Calculated properties

Formula	Space group	Method	Remark	Top optical phonon [cm⁻¹]
CuAu-ordered Ga₂AsSb	P4̄m2	PBEsol	without LO-TO splitting	243